Within r2SCAN meta-GGA, ZnRbCs2F6 [Fm-3m] is found to have a bare intraband plasma frequency ħω_p of 1.14 eV, a lowest bulk plasmon energy of 0.78 eV, an optical transparency window width ΔE above the plasmon of 0.37 eV, a fraction of incident sunlight absorbed by an opaque specimen of 89 %, a T_vis of a 10 nm film of 95 % and an average interband ε₂ between 800 and 2500 nm of 0.46.
Ir2Co3 [R-3m] was studied in r2SCAN meta-GGA, where its bare intraband plasma frequency ħω_p equals 6.53 eV, its smallest principal Drude plasma energy ħω_p equals 5.19 eV, its localized surface plasmon resonance quality factor −ε1/ε2 at 633 nm equals 0.58, its fraction of incident sunlight absorbed by an opaque specimen equals 28 %, its T_vis of a 10 nm film equals 17 % and its width of the hyperbolic region equals 0.00 eV.
Within r2SCAN meta-GGA, Ga7Ni5Ca [Imm2] is found to have a bare intraband plasma frequency ħω_p of 3.42 eV, a smallest principal Drude plasma energy ħω_p of 3.03 eV, a lowest bulk plasmon energy of 15.04 eV, a localized surface plasmon resonance quality factor −ε1/ε2 at 633 nm of 0.30, a fraction of incident sunlight absorbed by an opaque specimen of 39 % and a T_vis of a 10 nm film of 31 %.
Within r2SCAN+rVV10, HfLa4As5 [I4] is found to have a bare intraband plasma frequency ħω_p of 2.79 eV, a smallest principal Drude plasma energy ħω_p of 2.73 eV, a lowest bulk plasmon energy of 0.88 eV, an optical transparency window width ΔE above the plasmon of 0.00 eV, a fraction of incident sunlight absorbed by an opaque specimen of 63 % and a T_vis of a 10 nm film of 38 %.
Within r2SCAN meta-GGA, Sn2Pt5Ca [Immm] is found to have a bare intraband plasma frequency ħω_p of 3.77 eV, a smallest principal Drude plasma energy ħω_p of 2.78 eV, a lowest bulk plasmon energy of 12.67 eV, a localized surface plasmon resonance quality factor −ε1/ε2 at 633 nm of 0.19, a fraction of incident sunlight absorbed by an opaque specimen of 39 % and a T_vis of a 10 nm film of 21 %.
Within r2SCAN meta-GGA, Ni3PS [P21/m] is found to have a bare intraband plasma frequency ħω_p of 3.62 eV, a smallest principal Drude plasma energy ħω_p of 2.75 eV, a lowest bulk plasmon energy of 4.34 eV, an optical transparency window width ΔE above the plasmon of 0.00 eV, a localized surface plasmon resonance quality factor −ε1/ε2 at 633 nm of 0.32 and a fraction of incident sunlight absorbed by an opaque specimen of 40 %.
Al3La2Ge4 [Cmce] was studied in r2SCAN meta-GGA, where its bare intraband plasma frequency ħω_p equals 3.28 eV, its smallest principal Drude plasma energy ħω_p equals 1.91 eV, its lowest bulk plasmon energy equals 14.72 eV, its fraction of incident sunlight absorbed by an opaque specimen equals 38 %, its T_vis of a 10 nm film equals 14 % and its width of the hyperbolic region equals 0.00 eV.
Within r2SCAN meta-GGA, Ca3Ni2Sn3 [C2/m] is found to have a bare intraband plasma frequency ħω_p of 3.72 eV, a smallest principal Drude plasma energy ħω_p of 2.86 eV, a lowest bulk plasmon energy of 12.96 eV, a localized surface plasmon resonance quality factor −ε1/ε2 at 633 nm of 0.30, a fraction of incident sunlight absorbed by an opaque specimen of 42 % and a T_vis of a 10 nm film of 38 %.
RhRuMnNb [F-43m] was studied in r2SCAN meta-GGA, where its bare intraband plasma frequency ħω_p equals 3.31 eV, its lowest bulk plasmon energy equals 10.02 eV, its fraction of incident sunlight absorbed by an opaque specimen equals 42 %, its T_vis of a 10 nm film equals 12 % and its average interband ε₂ between 800 and 2500 nm equals 39.
Sc8Se [P-62m] was studied in r2SCAN meta-GGA, where its bare intraband plasma frequency ħω_p equals 2.43 eV, its smallest principal Drude plasma energy ħω_p equals 1.55 eV, its lowest bulk plasmon energy equals 10.68 eV, its fraction of incident sunlight absorbed by an opaque specimen equals 48 %, its T_vis of a 10 nm film equals 24 % and its width of the hyperbolic region equals 0.02 eV.
YLaS2 [P4/mmm] was studied in r2SCAN meta-GGA, where its bare intraband plasma frequency ħω_p equals 6.08 eV, its lowest bulk plasmon energy equals 2.90 eV, its optical transparency window width ΔE above the plasmon equals 0.00 eV, its localized surface plasmon resonance quality factor −ε1/ε2 at 633 nm equals 1.9, its fraction of incident sunlight absorbed by an opaque specimen equals 31 % and its T_vis of a 10 nm film equals 75 %.
Sn4Pt4Sr3 [I-43m] was studied in r2SCAN meta-GGA, where its bare intraband plasma frequency ħω_p equals 3.23 eV, its lowest bulk plasmon energy equals 10.60 eV, its localized surface plasmon resonance quality factor −ε1/ε2 at 633 nm equals 0.56, its fraction of incident sunlight absorbed by an opaque specimen equals 39 %, its T_vis of a 10 nm film equals 34 % and its average interband ε₂ between 800 and 2500 nm equals 40.